Simulation summary

| Compound | Space group | System | Functional | Result |
|---|---|---|---|---|
| ZrSn2S6 | - | P_{S} (next to 1 Sn and 2 Zr) in a sheet, doped with 5.56% phosphorus | r2SCAN meta-GGA | thickness excluding van der Waals radii 3.137 Å; average bond length at the dopant site (3 nearest neighbors) 2.640 Å; areal strain based on area per atom -0.586 % |
| Ge2CSi7 | Cm | - | r2SCAN meta-GGA | volume per atom 18.2 Å^3/atom |
| scandium aluminate | R3m, #160 | (11-20) surface plane, film thickness 11.2 Å | DFT (PBE) | computed bandgap energy 3.80 eV |
| TaNbSeSTe2 | - | nanosheet | PET-OMAD-S (machine-learned potential) | heat of formation -0.69 eV/atom |